We ran HISS on the (110) surface of CuSnSb (F-43m) (4.6 Å film) and found that its computed band gap is 0.0 eV.